We ran r2SCAN on HSE06 geometries on a F dopant on an O site paired with a N dopant on an O site in baddeleyite (ZrO2) (charge +1, spin 1/2, on the O site with 3 Zr at a mean 2.09 Å and the O site with 3 Zr at a mean 2.09 Å, about C1 symmetry, nucleus: O with 3 Zr at 2.04 to 2.18 Å, 2.73 Å from the atom with the most spin) (remark: this charge is never the stable one; the sign means little, as η is near 1) and found that its e²qQ/h for ¹⁷O is -0.71 MHz.
We ran DD-PBE0 on HSE06 geometries on a Nb dopant on a Hf site paired with an O vacancy in monoclinic HfO2 (charge -1, spin 1, on the O site with 4 Hf at a mean 2.20 Å, about C1 symmetry, nucleus: O with 3 Hf at 2.04 to 2.13 Å, 3.52 Å from the atom with the most spin) (remark: the sign means little, as η is near 1) and found that its e²qQ/h for ¹⁷O is 0.78 MHz.
When a Ca dopant on an Al site paired with a Cu interstitial in alpha-Al2O3 (#167) (charge -1, spin 1/2, about C3 symmetry, nucleus: O with 3 Al at 1.78 to 1.85 Å and 1 Ca at 2.47 Å, 1.78 Å from the atom with the most spin, mean of 3 alike) is calculated with r2SCAN on HSE06 geometries (remark: this charge is never the stable one), the e²qQ/h for ¹⁷O is 2.82 MHz and the Voronoi atomic spin population ρ is 0.020 electrons.
We ran PBEsol on HSE06 geometries on a W dopant on a Hf site in ordered Hf0.5Zr0.5O2 (#7) (polar orthorhombic phase, Hf and Zr in alternate (001) planes, charge -2, spin 1, about C1 symmetry, nucleus: O with 2 Zr at 1.99 to 2.10 Å and 1 W at 2.07 Å, 2.07 Å from the atom with the most spin) (remark: this charge is never the stable one; the sign means little, as η is near 1) and found that its e²qQ/h for ¹⁷O is -1.95 MHz.